Relaxed structures from a DFT study of interstitial Ar in MgZn3Se4 (P-43m)

They can include metastable forms and reference structures, such as a clean host or a free molecule. Learned potentials proposed many of the starting structures, and made any amorphous part.

A periodic cell (ArMg6Se24Zn18, charge -1, net moment 1 μB), relaxed in DD-RSH-CAM:
49
Lattice="-5.7376 -5.7376 5.7376 -5.7376 5.7376 5.7376 -5.7376 0 -11.4751" pbc="T T T"
Zn -8.551 0.003 -8.54
Se -7.069 1.314 -7.087
Zn -8.515 2.804 -5.755
Zn -8.586 -2.776 -5.746
Mg -5.645 -0.427 -5.682
Mg -11.41 5.689 -5.749
Se -10.02 -4.198 -4.361
Se -10.117 1.517 -4.359
Se -4.308 1.338 -4.343
Se -12.849 -1.557 -4.212
Se -7.479 -1.262 -4.157
Zn -2.851 -0.007 -2.889
Zn -5.751 2.747 -2.904
Zn -11.489 2.956 -2.935
Zn -5.878 -2.627 -2.82
Zn -8.861 0.136 -2.787
Zn -11.43 -2.936 -2.743
Se -9.888 4.45 -1.798
Se -13.033 1.536 -1.596
Se -15.682 -1.502 -1.458
Se -4.284 -1.383 -1.433
Se -7.269 1.444 -1.427
Se -10.069 -1.43 -1.328
Zn -8.55 3.1 -0.165
Mg -11.514 0.263 -0.055
Zn -8.601 -2.972 -0.023
Mg -5.759 0.023 0.051
Se -10.71 2.574 0.752
Se -7.007 -1.714 1.377
Se -12.801 -1.454 1.354
Se -1.497 -1.409 1.411
Se -7.142 4.328 1.432
Se -4.277 1.398 1.555
Ar -9.632 -0.015 1.838
Zn -14.212 0.116 2.609
Zn -5.562 -3.035 2.849
Zn -5.73 2.885 2.878
Zn -7.74 -1.032 3.709
Se -4.271 -1.462 4.243
Se -12.878 1.447 4.195
Se -7.245 1.491 4.189
Se -7.134 -4.347 4.269
Se -10.07 -1.755 4.434
Mg -11.424 -0.027 5.657
Mg -5.824 -0.03 5.668
Zn -8.585 2.883 5.681
Zn -8.522 -3.02 5.861
Se -9.905 1.352 7.104
Zn -8.564 -0.081 8.561

A periodic cell (ArMg6Se24Zn18, charge -2), relaxed in DD-RSH-CAM:
49
Lattice="-5.7376 -5.7376 5.7376 -5.7376 5.7376 5.7376 -5.7376 0 -11.4751" pbc="T T T"
Se -7.2 -1.473 -9.925
Se -7.286 1.294 -7.102
Zn -8.448 3.007 -5.792
Mg -5.784 0.04 -5.469
Mg -11.368 0.032 -5.358
Zn -9.844 -2.229 -5.04
Se -9.796 1.732 -4.305
Se -10.171 -4.52 -4.197
Zn -9.114 -0.585 -3.427
Se -6.69 -0.864 -3.339
Zn -11.319 2.965 -2.869
Zn -2.886 -0.049 -2.81
Zn -11.58 -3.054 -2.748
Se -12.318 0.853 -2.252
Se -10.048 -1.721 -1.354
Se -7.32 1.703 -1.436
Se -4.078 -1.556 -1.295
Se -10.071 4.377 -1.277
Mg -5.859 0.007 -0.355
Mg -11.327 0.021 -0.115
Zn -8.527 -2.963 0.021
Zn -8.56 2.989 0.112
Ar -13.065 2.62 0.18
Se -7.168 -1.411 1.326
Se -12.831 -1.308 1.428
Se -4.384 1.334 1.356
Se -9.947 1.46 1.492
Se -9.929 -4.224 1.559
Se -7.121 4.29 1.589
Zn -5.8 -2.878 2.74
Zn -11.51 -2.825 2.905
Zn -14.343 -0.065 2.933
Zn -8.499 -0.008 2.871
Zn -2.984 -0.04 2.857
Zn -5.696 2.736 2.896
Zn -11.333 2.828 3.005
Se -4.495 -1.434 4.142
Se -7.157 -4.324 4.227
Se -9.94 -1.462 4.249
Se -4.259 4.246 4.225
Se -12.869 1.365 4.299
Se -7.088 1.349 4.394
Zn -8.671 -3.032 5.663
Mg -11.428 -0.104 5.744
Mg -5.799 5.611 5.69
Zn -8.46 2.759 5.849
Se -7.256 -1.745 7.119
Se -10.017 1.403 7.179
Zn -8.621 -0.134 8.476

A periodic cell (ArMg6Se24Zn18, charge -4), relaxed in DD-RSH-CAM:
49
Lattice="-5.7376 -5.7376 5.7376 -5.7376 5.7376 5.7376 -5.7376 0 -11.4751" pbc="T T T"
Zn -8.594 -0.098 -8.591
Se -7.116 1.361 -7.408
Zn -8.506 2.715 -6
Mg -5.693 0.012 -5.759
Mg -11.337 5.594 -5.768
Zn -9.385 -2.439 -4.914
Se -9.988 1.478 -4.45
Se -7.166 -1.401 -4.295
Se -12.881 4.263 -4.314
Zn -11.028 -1.757 -3.278
Zn -2.841 -0.099 -2.862
Zn -8.573 0.119 -2.914
Zn -11.437 2.755 -2.942
Zn -6.539 -2.443 -2.087
Ar -9.728 -3.887 -1.738
Se -13.038 1.681 -1.559
Se -7.05 1.481 -1.486
Se -10 4.143 -1.476
Se -4.202 -1.526 -1.441
Se -10.27 -0.652 -1.221
Zn -8.211 -1.763 -0.466
Mg -5.775 -0.179 -0.038
Zn -8.556 2.752 -0.021
Mg -11.973 0.5 0.435
Se -15.053 0.837 0.924
Se -12.72 -1.847 1.248
Se -9.777 -4.381 1.401
Se -4.274 1.311 1.398
Se -7.134 4.221 1.432
Se -9.999 1.691 1.541
Se -7.234 -1.26 1.745
Zn -14.18 -0.536 2.735
Zn -11.221 -3.037 2.773
Zn -5.728 2.737 2.776
Zn -5.811 -2.875 2.879
Zn -8.78 0.186 2.955
Se -12.398 0.836 3.651
Se -4.273 4.149 4.123
Se -4.282 -1.547 4.228
Se -7.11 -4.39 4.325
Se -9.898 -1.607 4.289
Se -7.157 1.464 4.34
Mg -11.424 -0.133 5.665
Mg -5.724 -0.139 5.717
Zn -8.553 -3.003 5.764
Zn -8.573 2.859 5.774
Se -7.485 -1.286 7.145
Se -10.145 1.497 7.131
Zn -8.7 0.172 8.687

A periodic cell (ArMg6Se24Zn18, charge -3, net moment 1 μB), relaxed in DD-RSH-CAM with forces of up to 0.14 eV/Å left:
49
Lattice="-5.7376 -5.7376 5.7376 -5.7376 5.7376 5.7376 -5.7376 0 -11.4751" pbc="T T T"
Se -7.133 -1.425 -9.981
Se -7.263 1.349 -7.133
Zn -8.508 2.971 -5.774
Mg -11.422 -5.699 -5.732
Ar -7.376 -3.004 -5.453
Mg -11.31 -0.057 -5.494
Mg -5.841 0.043 -5.445
Zn -10.12 -2.46 -5.188
Se -9.856 1.669 -4.301
Se -9.999 -4.68 -3.994
Zn -9.181 -0.775 -3.602
Se -6.722 -0.84 -3.253
Zn -11.357 2.939 -2.859
Zn -11.523 -3.039 -2.849
Zn -2.839 -0.038 -2.786
Zn -5.727 2.873 -2.835
Se -12.473 0.942 -2.101
Se -10.058 -1.693 -1.378
Se -7.336 1.77 -1.419
Se -4.043 -1.562 -1.297
Se -10.132 4.288 -1.178
Mg -5.888 -0.004 -0.472
Mg -11.361 0.005 -0.104
Zn -8.548 -2.956 -0.013
Zn -8.575 2.977 0.187
Se -7.182 -1.387 1.281
Se -4.402 1.388 1.255
Se -12.805 -1.402 1.434
Se -9.908 -4.255 1.542
Se -9.981 1.443 1.518
Se -7.097 4.29 1.604
Zn -2.928 0.059 2.731
Zn -5.788 -2.779 2.756
Zn -8.494 -0.001 2.85
Zn -5.67 2.725 2.899
Zn -11.341 2.837 3.027
Zn -14.252 -0.266 3.088
Se -4.379 -1.339 4.038
Se -7.126 -4.279 4.22
Se -9.933 -1.441 4.229
Se -12.83 1.349 4.35
Se -4.292 4.256 4.255
Se -7.092 1.346 4.377
Zn -8.635 -2.973 5.645
Mg -11.377 -0.097 5.785
Zn -8.422 2.776 5.869
Se -7.304 -1.654 7.135
Se -10.023 1.47 7.198
Zn -8.68 -0.12 8.479

A periodic cell (ArMg6Se24Zn18, charge +1, net moment 1 μB), relaxed in HSE06:
49
Lattice="-5.7376 -5.7376 5.7376 -5.7376 5.7376 5.7376 -5.7376 0 -11.4751" pbc="T T T"
Zn -8.563 -0.058 -8.562
Se -7.172 1.474 -7.228
Zn -8.609 -2.827 -5.762
Mg -5.721 0.04 -5.752
Zn -8.564 2.871 -5.768
Mg -11.401 0.054 -5.681
Se -9.981 -4.246 -4.331
Se -12.853 -1.504 -4.288
Se -7.319 -1.309 -4.303
Se -9.994 1.553 -4.259
Zn -11.404 -2.888 -2.867
Zn -2.843 -0.006 -2.869
Zn -5.713 2.814 -2.852
Zn -11.505 2.937 -2.927
Zn -5.892 -2.639 -2.811
Zn -8.684 0.084 -2.83
Se -13.069 1.54 -1.632
Se -10.018 4.423 -1.618
Se -4.261 -1.448 -1.464
Se -9.991 -1.458 -1.444
Se -7.212 1.472 -1.423
Mg -11.663 0.065 -0.229
Zn -8.531 3.096 -0.177
Zn -8.559 -2.917 -0.003
Mg -17.157 -0.039 -0.01
Mg -5.715 -0.002 0.037
Se -10.608 2.283 0.843
Se -12.886 -1.469 1.43
Se -1.492 -1.452 1.401
Se -9.975 -4.278 1.468
Se -6.977 -1.675 1.487
Se -4.257 1.374 1.546
Se -7.178 4.273 1.466
Ar -9.789 -0.262 1.704
Zn -14.281 0.064 2.735
Zn -5.717 2.827 2.844
Zn -5.547 -3.053 2.911
Zn -7.955 -0.736 3.501
Se -12.894 1.464 4.218
Se -4.258 4.232 4.243
Se -7.149 -4.331 4.281
Se -4.287 -1.458 4.282
Se -7.196 1.418 4.265
Se -9.955 -1.698 4.487
Mg -11.454 -0.03 5.703
Zn -8.626 2.838 5.724
Zn -8.503 -3.068 5.906
Se -9.948 1.362 7.14
Zn -8.598 -0.11 8.532

A periodic cell (ArMg6Se24Zn18, charge +1, net moment 1 μB), relaxed in HSE06:
49
Lattice="-5.7376 -5.7376 5.7376 -5.7376 5.7376 5.7376 -5.7376 0 -11.4751" pbc="T T T"
Se -7.209 -1.43 -9.96
Zn -8.588 0.013 -8.565
Se -7.176 1.459 -7.204
Se -9.891 -1.439 -7.059
Zn -8.64 2.835 -5.815
Zn -8.563 -2.939 -5.658
Mg -5.814 -0.076 -5.701
Mg -11.453 0.066 -5.743
Se -10.072 -4.308 -4.299
Se -10.002 1.507 -4.261
Se -7.222 -1.511 -4.202
Zn -11.661 -2.892 -3.056
Zn -8.64 0.009 -2.898
Zn -2.86 -0.024 -2.917
Zn -11.505 2.859 -2.855
Se -10.223 -1.494 -1.667
Se -4.285 -1.421 -1.464
Se -12.954 1.456 -1.465
Se -7.186 1.464 -1.477
Se -10.051 4.249 -1.455
Zn -9.249 -3.495 -0.703
Ar -7.396 -1.676 -0.3
Mg -11.497 -0.029 -0.018
Mg -0.06 -0.013 -0.031
Zn -8.592 2.867 -0.03
Mg -5.54 0.23 0.062
Se -10.039 -4.288 1.423
Se -12.965 -1.537 1.361
Se -9.993 1.445 1.433
Se -4.13 1.623 1.54
Se -7.215 4.248 1.456
Se -6.631 -0.843 2.275
Zn -14.442 -0.182 2.708
Zn -11.528 -2.848 2.814
Zn -11.451 2.828 2.853
Zn -5.727 2.926 2.893
Zn -5.597 -2.923 3.087
Zn -8.705 0.185 3.069
Se -12.993 1.249 4.069
Se -10.078 -1.444 4.238
Se -7.253 -4.267 4.253
Se -7.205 1.631 4.389
Zn -8.603 -2.778 5.661
Mg -11.535 -0.003 5.746
Zn -8.659 2.986 5.824
Se -7.263 -1.364 7.109
Se -10.079 1.517 7.196
Zn -8.641 0.042 8.584
Se -10.009 -1.418 10.003

A periodic cell (ArMg6Se24Zn18, charge +1, net moment 1 μB), relaxed in DD-RSH-CAM:
49
Lattice="-5.7376 -5.7376 5.7376 -5.7376 5.7376 5.7376 -5.7376 0 -11.4751" pbc="T T T"
Zn -8.562 -0.054 -8.564
Se -7.166 1.479 -7.228
Zn -8.606 -2.824 -5.772
Mg -5.721 0.052 -5.762
Zn -8.557 2.884 -5.766
Mg -11.39 0.073 -5.679
Se -9.983 -4.25 -4.345
Se -12.837 -1.496 -4.313
Se -7.302 -1.306 -4.317
Se -9.983 1.555 -4.26
Zn -11.4 -2.886 -2.877
Zn -2.85 -0.006 -2.875
Zn -11.504 2.941 -2.932
Zn -5.907 -2.637 -2.783
Zn -8.671 0.08 -2.829
Zn -5.715 2.826 -2.841
Se -13.063 1.534 -1.637
Se -10.031 4.433 -1.614
Se -4.269 -1.435 -1.45
Se -9.995 -1.451 -1.439
Se -7.209 1.466 -1.407
Mg -11.659 0.065 -0.234
Zn -8.554 3.092 -0.177
Zn -8.571 -2.918 0.007
Mg -17.164 -0.029 -0.012
Mg -5.719 0.004 0.045
Se -10.63 2.253 0.86
Se -12.869 -1.455 1.424
Se -1.49 -1.442 1.387
Se -9.997 -4.28 1.467
Se -6.962 -1.678 1.47
Se -4.271 1.37 1.548
Se -7.181 4.274 1.462
Ar -9.759 -0.272 1.709
Zn -14.283 0.064 2.733
Zn -5.53 -3.068 2.902
Zn -5.727 2.831 2.853
Zn -7.929 -0.765 3.506
Se -12.9 1.453 4.234
Se -7.146 -4.333 4.276
Se -4.302 -1.446 4.283
Se -7.192 1.408 4.269
Se -4.268 4.246 4.252
Se -9.961 -1.69 4.503
Mg -11.463 -0.036 5.706
Zn -8.626 2.835 5.717
Zn -8.513 -3.076 5.907
Se -9.946 1.339 7.124
Zn -8.592 -0.126 8.525

A periodic cell (ArMg6Se24Zn18, charge +1, net moment 1 μB), relaxed in DD-RSH-CAM:
49
Lattice="-5.7376 -5.7376 5.7376 -5.7376 5.7376 5.7376 -5.7376 0 -11.4751" pbc="T T T"
Se -7.204 -1.424 -9.967
Zn -8.588 0.013 -8.564
Se -7.161 1.449 -7.194
Se -9.902 -1.429 -7.053
Zn -8.641 2.834 -5.821
Zn -8.564 -2.935 -5.656
Mg -5.812 -0.077 -5.69
Mg -11.451 0.071 -5.737
Se -10.077 -4.311 -4.299
Se -10.006 1.505 -4.264
Se -7.215 -1.505 -4.201
Zn -11.668 -2.887 -3.059
Zn -8.641 0.011 -2.892
Zn -2.861 -0.024 -2.917
Zn -11.505 2.863 -2.852
Se -10.232 -1.483 -1.663
Se -4.294 -1.414 -1.456
Se -12.95 1.452 -1.458
Se -7.177 1.456 -1.467
Se -10.056 4.261 -1.444
Zn -9.251 -3.499 -0.72
Ar -7.405 -1.687 -0.306
Mg -11.499 -0.029 -0.019
Mg -0.057 -0.013 -0.026
Zn -8.592 2.867 -0.032
Mg -5.542 0.226 0.065
Se -10.037 -4.29 1.417
Se -12.954 -1.538 1.351
Se -10.001 1.437 1.42
Se -4.131 1.62 1.533
Se -7.209 4.253 1.451
Se -6.627 -0.846 2.254
Zn -14.438 -0.19 2.701
Zn -11.523 -2.854 2.813
Zn -11.449 2.825 2.857
Zn -5.727 2.926 2.892
Zn -5.592 -2.931 3.087
Zn -8.707 0.19 3.067
Se -12.981 1.237 4.07
Se -10.085 -1.438 4.241
Se -7.244 -4.279 4.26
Se -7.195 1.623 4.393
Zn -8.601 -2.777 5.654
Mg -11.537 -0.009 5.744
Zn -8.657 2.984 5.82
Se -7.26 -1.351 7.098
Se -10.089 1.508 7.18
Zn -8.643 0.046 8.582
Se -10.015 -1.409 10.009
